Calculated properties

Q: What does HSE06 on r2SCAN geometries give for an In atom (bonded to 5 O at 2.04 to 2.32 Å) in amorphous InGaZnO4 of low density (4.75 g/cm³) (defect-free, quenched sample 4) (remark: such values missed their lab check, which had only other elements; a learned potential made the glass; the sign means little, as η is near 1)?
A: The QCC C_Q for In-115 is -329 MHz.

Task: estimate the HSE06 on r2SCAN geometries result for Mo migration by the interstitial mechanism in Ti2CN (I41/amd) (an ordered alloy) (remark: not checked against measurements; a hybrid on so coarse a k-mesh is unreliable in a metal).
Answer: in-plane migration barrier, (001) plane 1.14 eV

Q: What does r2SCAN with HSE06 band edges give for a hafnium-for-lead substitution in tetragonal PbTiO3 (remark: such peaks were too low in GaN)?
A: The PL peak position for radiative hole capture by the +1 charge state is 2.04 eV.

Task: estimate the r2SCAN with semicore states result for an O atom (bonded to 1 Ga and 2 Zn at 1.83 to 2.01 Å) in amorphous Ga-Zn oxide (Ga:Zn = 1:2) (defect-free, quenched sample 2) (remark: such values missed their lab check; a learned potential made the glass).
Answer: ¹⁷O quadrupolar coupling constant C_Q 3.92 MHz

Task: estimate the PBE0-D3(BJ)/SMD//B3LYP-D4 result for the wet chemical oxidation of the Ge-Si bond in SiGe (cluster model GeH2(SiH3)-SiH3) by HO2⁻ in water (3 further explicit waters, etchant at 1 mol/L, multistep oxidation) (remark: this method missed its lab check; ωB97M-V's barriers for Ge and SiGe are far above those from measured etch rates).
Answer: maximum Gibbs energy rise from the reactants or any minimum to a later transition state at 25 °C 37.2 kJ mol⁻¹ and log₁₀(k_TST/s⁻¹) per bond (25 °C, [etchant] = 1 M) 6.3

Q: What does ωB97M-V//ωB97X-D3(BJ) give for anion dissociation (CoF2(NH2)⁻ → CoF(NH2)⁻ + F, gas phase) (remark: not checked against measurements; a structure keeps a stray imaginary mode)?
A: The energy change on dissociation at 0 K is 4.79 eV.

Task: estimate the DD-r2SCAN result for a cobalt-for-silicon substitution in zinc-blende Si0.5Ge0.5 (F-43m, No. 216) (an ordered alloy, in its lowest form at each charge) (remark: not checked against measurements).
Answer: Ω_rel for q = -2 with E_F at the valence-band maximum 0.8 Å3, defect relaxation volume in charge state -2 at E_F = E_CBM 6.1 Å3, strain derivative of the defect formation energy, dE_f/dε, for biaxial tension in the (001) plane, q = -2, E_F at the VBM -5 meV/% and ∂E_form/∂ε for [110] uniaxial loading with free lateral relaxation, tensile strain positive, charge -2, Fermi energy at the VBM -3 meV/%

Q: What does r2SCAN-D4//ωB97X-D3(BJ) give for dissociative electron capture by gaseous IrOCl4 to give IrCl4 + O⁻ (remark: not checked against measurements)?
A: The reaction threshold energy from thermochemistry at 0 K is 1.82 eV.

Task: estimate the ωB97M-V without VV10//ωB97X-D3(BJ) result for gaseous C6F12O (name: perfluoro(2-methyl-3-pentanone)).
Answer: dipole moment μ 0.43 D and electronic contribution to the mean static polarizability 12.7 Å3

Q: What does rev-vdW-DF2 give for the reaction cyclo[C(CH2CH3)(SiCl3)CHCHCHCH]* → (EtCp)* + SiCl3* on Ni/Si-terminated NiSi(010) (axes b < a < c) (remark: not checked against measurements)?
A: The reaction energy E_rxn, non-interacting separate adsorbates is -0.80 eV.

Q: What does PBE0-D3(BJ)//ωB97X-D3(BJ) give for the gas-phase dissociative electron attachment e⁻ + Ir(OMe)2 → Ir(OMe) + OCH3⁻ (remark: not checked against measurements; a ground state's spin is unsure)?
A: The reaction threshold energy from thermochemistry at 0 K is 2.11 eV.

Q: What does transition-state theory on rev-vdW-DF2//r2SCAN+rVV10 give for the reaction Ru(chd)(CO)3 → Ru(chd)(CO)2* + CO (Ru(chd)(CO)3 = tricarbonyl(1,3-cyclohexadiene)ruthenium) at a full inhibitor layer of acetic acid (bound by AcOH + OH* → C2H3O2* + H2O; 3.4 per nm²), less one molecule per cell, on amorphous SiO2 with 4.1 OH per 100 Å² of surface (1.45 nm² cell, gas at 10 Pa) (remark: not checked against measurements; one patch of a glass that a learned potential made; the slab has a lower form; with estimated vibrations)?
A: The log₁₀ of the net reaction rate per surface site (s⁻¹) at 150 °C, side reactions ignored is -13.2, the log₁₀ of the net reaction rate per surface site (s⁻¹) at 250 °C, side reactions ignored is -10.7 and the log₁₀ of the net reaction rate per surface site (s⁻¹) at 350 °C, side reactions ignored is -8.9.

Task: estimate the r2SCAN+rVV10 result for the reaction Et2S → C2H5S* + C2H5* (Et2S = diethyl sulfide) on bare Ru(0001) (1.01 nm² cell).
Answer: d_TS(C–S) of the bond cleaved in the reaction 2.25 Å and lower limit on the imaginary-mode wavenumber at the TS 306 cm^-1

Q: What does r2SCAN-D4//ωB97X-D3(BJ) give for gaseous Zr(MeCp)2 (name: bis(methylcyclopentadienyl)zirconium) (remark: the singlet is spin-contaminated, so the true gap is probably about twice this)?
A: The relative electronic energy of the singlet (triplet = 0) is 0.14 eV.

Task: estimate the r2SCAN+rVV10 result for one Ne atom in hydrogenated amorphous carbon with 36 atomic percent hydrogen (simulated as C96H54) (at one cell's lowest site, centred 2.38 Å from the nearest atom of the undisturbed glass, closest contact Ne to H 2.43 Å) (remark: not checked against measurements; the glass is a bond-switching model).
Answer: dissolution energy (referenced to the free gas, negative if favorable) -0.08 eV and zero-point energy correction to the solution energy 0.02 eV

Task: estimate the GGA-PBEsol result for a sulfur-for-aluminum substitution in RuAl (Pm-3m, No. 221) (remark: not checked against measurements).
Answer: formation energy above that of the most favorable S site, at the Ru-rich extreme where the formation energy of a native defect falls to zero 0.00 eV, formation energy above that of the most favorable S site, at the Al-rich extreme where the formation energy of a native defect falls to zero 0.00 eV and relative formation energy of S (most stable site = 0) at chemical potentials midway between the two limits 0.00 eV

Q: What does r2SCAN ΔSCF on r2SCAN+rVV10 geometries give for a C atom (bonded to 2 H, C and Ru) of intact adsorbed RuCpEt(CO)2 on a-Al2O3 functionalized with OH at 7.2 groups/nm² (coverage 0.90 per nm²) (remark: not checked against measurements; one small patch, and a learned potential made the glass; the surface is metastable, as it has a lower form)?
A: The core-level C 1s binding-energy shift (relative to C bonded to 2 H, C and Ru in gaseous RuCpEt(CO)2) is -0.16 eV, the initial-state part of the C 1s shift (relative to C bonded to 2 H, C and Ru in gaseous RuCpEt(CO)2) is 0.66 eV and the final-state (screening) part of the C 1s shift (relative to C bonded to 2 H, C and Ru in gaseous RuCpEt(CO)2) is -0.82 eV.

Task: estimate the HSE06-D3(BJ)//r2SCAN+rVV10 result for dicarbonyl(cyclopentadienyl)(ethyl)ruthenium adsorbed on a full inhibitor layer of acetic acid (bound by AcOH + NH2* → C2H3O2* + NH3; 4.3 per nm²), less one molecule per cell, on amorphous Si3N4 with 4.3×10¹⁴ cm⁻² NH2 and 4.3×10¹⁴ cm⁻² NH (1.16 nm² cell) (remark: not checked against measurements; one patch of a glass that a learned potential made; the slab has a lower form).
Answer: molecular E_ads, negative for exothermic adsorption -0.86 eV

Task: estimate the CCSD(T)//ωB97X-D3(BJ) result for the N⁺ + OH + 2e⁻ product channel in the electron ionization of gas-phase N(OH) (remark: not checked against measurements).
Answer: reaction threshold energy from thermochemistry at 0 K 17.42 eV

Q: What does r²SCAN give for V_Pd-V_Al divacancy in Pd2Al3 (P-3m1, No. 164) (remark: not checked against measurements; a lower path may exist)?
A: The migration volume along c is -8.4 Å3 and the modulus of the saddle-point imaginary phonon frequency for c-axis migration is 0.6 THz.

Q: What does r2SCAN+rVV10 on rev-vdW-DF2 geometries give for an ordered monolayer of the alkyne C20H38 (R-C≡CH → RCC* + ½ H2, R = octadecyl) on pristine (100) facet of Cu (5.26 molecules per nm², 2 per cell) (remark: this kind of calculation missed its lab check; such changes were mostly too negative)?
A: The WF shift vs. uncoated substrate is -2.07 eV.

Task: estimate the r2SCAN with HSE06 band edges result for interstitial Pt in Si2ON2 (Cmc21) (remark: a lower state may be missing; spin-orbit coupling matters here, and is left out; less sure for a partly filled d or f shell; an unsure finite-size correction; the host's gap may be too narrow).
Answer: trap level E_t − E_v (2+/+) 1.42 eV and trap depth E_c − E_t (2+/+) 5.20 eV

Task: estimate the r2SCAN+rVV10 result for tetragonal (P42/nmc) HfO2 with Mg on 3.12% of the cation sites and compensating vacancies on 1.56% of the O sites (clamped to the polar phase's (111) plane at -3% biaxial strain, in its own lowest orientation, one quasi-random Hf31MgO63 cell) (remark: the tetragonal cell is distorted, and is tetragonal only on average).
Answer: density 10.086 g/cm^3 and effective frequency of the polar phonons 318 cm^-1

Q: What does transition-state theory on optB88-vdW//r2SCAN+rVV10 give for the reaction Hf(NMe2)4 → Hf(NMe2)3* + NMe2* (Hf(NMe2)4 = tetrakis(dimethylamido)hafnium) at a full inhibitor layer of benzenethiol (bound by PhSH → C6H5* + S* + ½ H2; 2.0 per nm²) on clean (110) surface of tungsten (1.48 nm² cell, gas at 10 Pa) (remark: not checked against measurements; the inhibitors move aside, over an unknown barrier; with estimated vibrations)?
A: The log10 of the surface reaction rate constant relative to the adsorbed state, k in s⁻¹, T = 250 °C is -5.3.